We ran r2SCAN on CaCu5V2O12 in Pn-3, #201 and found that its bulk modulus is 204 GPa.
We ran r2SCAN on Pt3In2 in Pmma, #51 and found that its bulk modulus is 163 GPa.
We ran PBEsol on Rh3TlAl2 in P4/mmm, #123 and found that its bulk modulus is 178 GPa.
We ran r2SCAN on Ca36N11HTe18 in C2 and found that its bulk modulus is 48 GPa.
When K2MnRhH6 in Fm-3m is calculated with r2SCAN, the bulk modulus is 47 GPa.
When B6AsP5 in C222 is calculated with r2SCAN, the bulk modulus is 165 GPa.
When AlTi4N4 in I4/m is calculated with r2SCAN, the bulk modulus is 235 GPa.
We ran r2SCAN+D4 on La2CBr2 in P-3m1, #164 and found that its bulk modulus is 29 GPa.
We ran r2SCAN+rVV10 on Sc5Ti3N8 in R-3m, #166 and found that its bulk modulus is 247 GPa.
When Sc4MgSb4Te in Immm, #71 is calculated with r2SCAN+rVV10, the bulk modulus is 66 GPa.
We ran r2SCAN on MnPd4 in I4/m, #87 and found that its bulk modulus is 166 GPa.
When AlAsSe in Pm, #6 is calculated with r2SCAN+rVV10, the bulk modulus is 26 GPa.
When σ-nickel pyrophosphate is calculated with r2SCAN+U, the bulk modulus is 137 GPa.
We ran r2SCAN on ThCo in Pm-3m and found that its bulk modulus is 85 GPa.
When magnesium pyrovanadate in C2/c, #15 is calculated with r2SCAN, the bulk modulus is 59 GPa.
When PdTi5Te10 in Cm, #8 is calculated with r2SCAN, the bulk modulus is 34 GPa.